Computed values

Compound & Symmetry & Functional & Result \\
\hline
LaYMg6 & P-6m2 & r²SCAN & interband ε2 (3 eV) 8.1; interband ε2 (5 eV) 5.4 \\
Fe3Ni20B6 & Fm-3m & r²SCAN & plasma frequency 2.73 eV; rms Fermi velocity 2.29 ×10⁵ m/s; resistivity times mean free path 17.4 ×10⁻¹⁶ Ω m²; spin polarisation of current 48 % \\
Pd6AuZn & C2/m, #12 & r²SCAN & elastic constant (C11) 234 GPa; elastic constant (C12) 155 GPa; elastic constant (C13) 128 GPa; elastic constant (C22) 209 GPa; elastic constant (C23) 161 GPa; elastic constant (C33) 235 GPa \\
Li2BaIn2Sn2 & R-3m, #166 & r²SCAN & states at the Fermi level per eV per atom of its element (Ba 5d) 0.18; states at the Fermi level per eV per atom of its element (In 5s) 0.053; states at the Fermi level per eV per atom of its element (In 5p) 0.051; states at the Fermi level per eV per atom of its element (Sn 5s) 0.023; states at the Fermi level per eV per atom of its element (Sn 5p) 0.091 \\